At the DFT (LDA) level, Al5NP4(1 0 0) (space group Imm2, No. 44) (slab thickness = 7.5 Å) shows an electron affinity of 4.4 eV.

According to DFT-PBE, a phosphorus dopant on a silicon site (site 3 of 5) in GeSi5 (space group P2/m, No. 10) (1 of 20 replaced) has a lattice constant a of 6.741 Å, a lattice constant b of 3.900 Å, a lattice constant c of 9.455 Å, a mean distance from the doped site to its 4 nearest neighbours of 2.378 Å and a change in volume per atom of -0.903 %.

According to PET-OMat-S (machine-learned potential), Al4AsP3 (space group P-43m, No. 215) has a longitudinal speed of sound in a polycrystal of 7.220 km/s, a transverse speed of sound in a polycrystal of 4.111 km/s and an elastic Debye temperature of 489.2 K.

According to HSE06@PBE, zinc-blende GeSi(1 1 0) (slab thickness 7.8 Å, H-passivated) has an ionization energy of 4.9 eV.

At the DFT-r2SCAN level, NZr (space group P63/mmc, No. 194) shows a calculated band gap of 0.0 eV. Experimentally, NZr (phase not stated) has a band gap of 0 eV (metallic, no gap).

At the DFT-r2SCAN level, GeSi8Sn (space group P1, No. 1) (remark: doubtful: it includes the strain energy of another functional's geometry) shows an energy of mixing from GeSi4 and SnSi4 in the C2 structure of 4.575 meV/atom.

According to PET-OMat-S (machine-learned potential), AgAlCu (space group C2/m, No. 12) has a volume of 15 Å³/atom.

At the DFT (LDA) level, a neutral boron monovacancy (site 2 of 2) in Al3B2GaN6 (space group Cm, No. 8) (supercell of 36 atoms) shows a net spin moment of the cell of 1 μB and a largest spin moment on one atom of 0.162 μB.